| Formula | System | Method | Remark | log10 of the uptake rate ratio of W(110) to ZrO2 at 150 °C |
|---|---|---|---|---|
| adsorbate-free W(110) paired with hydroxylated monoclinic-phase ZrO2(-111) bearing 4.5 bridging OH per square nanometre | initial uptake of tetrakis(dimethylamido)hafnium after the inhibitor bis(dimethylamino)dimethylsilane (100 Pa; a layer with a one-molecule gap in each cell wherever it stays), precursor at 10 Pa | transition-state theory on rev-vdW-DF2//r2SCAN+rVV10 (no better than guessing on published processes) | this method missed its lab check on sticking probabilities; first steps on ideal surfaces, not a film's selectivity; this approach missed its lab check on selectivity; uptake on W(110) may be too high | 1.2 |